{"formula": "ordered Sn0.125Si0.875C", "sg": "R3m, no. 160", "xc": "r²SCAN", "enthalpy of formation [eV per atom]": -0.14}
{"formula": "Zr3Si3N8", "sg": "R3", "xc": "DFT-LDA", "remark": "doubtful: it includes the strain energy of another functional's geometry", "enthalpy of formation [eV per atom]": -1.68}
{"formula": "calcium fluoride", "sg": "P4/mmm, no. 123", "xc": "PBE+D3(BJ)", "enthalpy of formation [eV per atom]": -4.02, "experimental value": "CaF2 (Fm-3m): formation enthalpy -1220 kJ/mol, or -4.215 eV/atom (298 K)"}
{"formula": "TiMn2P12", "sg": "C2/c, no. 15", "xc": "GGA-PBE", "enthalpy of formation [eV per atom]": -0.42}